DFT results

Bi at the Σ9 (221)[1-10] symmetric tilt grain boundary in fcc Au, one solute atom per 0.77 nm²; DFT (r2SCAN) (remark: not checked against measurements); free-surface segregation energy from a substitutional site in bulk Au (negative if bound) (solute at its most stable site on either fracture surface) -1.52 eV